First-principles data

- reaction Ru(cymene)(tmm)* → Ru(cyclo[C(C(CH3)2)CHCHC(CH3)CHCH])(tmm)* + H* on Ru(0001) precovered with 3.8 NH per nm², 1.59 nm² cell, cymene: p-cymene, tmm: trimethylenemethane: r²SCAN+rVV10//rev-vdW-DF2 (remark: the same calculation in rev-vdW-DF2 missed its lab check on clean surfaces' barriers; any barrier to entering the layer is left out) apparent activation energy relative to the gas-phase reactant -1.03 eV
- breakdown of RhCl(PF3)2* into RhCl(PF3)* and PF3* on an Rh(111) surface carrying a preadsorbed B layer of 23.5 atoms per nm², 1.57 nm² cell: r²SCAN+rVV10//rev-vdW-DF2 (remark: the same calculation in rev-vdW-DF2 missed its lab check on clean surfaces' barriers; the layer has a lower arrangement that the search missed; the barrier may be far too high, as the path may not begin at the reactant's lowest pose; the surface itself rearranges; the search may have missed a lower arrangement of the layer; the slab's lower magnetic state isn't used) apparent activation energy relative to the gas-phase reactant -3.08 eV
- *CH3CH2I → *C2H5 + *I on Mo(110) predosed with bromine to 5.3 atoms nm⁻², 1.12 nm² cell: RPBE//rev-vdW-DF2 (remark: the layer rearranges into a higher form than its reference, and a lower one may exist; any barrier to entering the layer is left out) apparent activation energy relative to the gas-phase reactant 0.80 eV